Within GGA-PBEsol, In₅As₄Sb [R3m, No. 160] (-0.75% uniaxial deformation along [11-20]) is found to have a lowest optical phonon at the zone centre (negative if imaginary) of 26.53 cm⁻¹.